| Crystal | Space group | System | Method | Remark | Result |
|---|---|---|---|---|---|
| ScAl | Pm-3m | Ga migration by the vacancy mechanism, on Al's site, paired with a vacancy of Al, rich limits set by the pure elements or spontaneous vacancies, ignoring other compounds | PBEsol on r2SCAN geometries | the same calculation in r2SCAN missed its lab check; the whole cell distorts, so it may depend on the cell's size; an upper bound; diffusion in real samples may be far faster | activation energy of diffusion with equilibrium vacancies, Sc-rich 3.09 eV; activation energy of diffusion with equilibrium vacancies, Al-rich 4.03 eV |
| amorphous In-Ga oxide (In:Ga = 1:2) | - | O atom (neighbours Ga at 1.83 Å (which has 5 O), Ga at 1.93 Å (5 O), In at 2.16 Å (6 O)), defect-free, quenched sample 6, 1 eV broadening, energy scale calibrated to ZnO's measured peak | r2SCAN with a full core hole | such values missed their lab check; a learned potential made the glass | photon energy at which the O K-edge absorption cross section first reaches 0.25 Mb 532.44 eV; normalized first moment of the O K-edge XAS spectrum over 528–548 eV 538.85 eV; O K-edge XAS peak position (1st of 4 peaks) 534.3 eV; E_peak (O K-edge XAS, 2nd of 4 peaks) 535.7 eV; O K-edge XAS peak energy E_peak (3rd of 4) 538.9 eV; 4th peak energy in O K-XANES (of 4 peaks) 543.4 eV |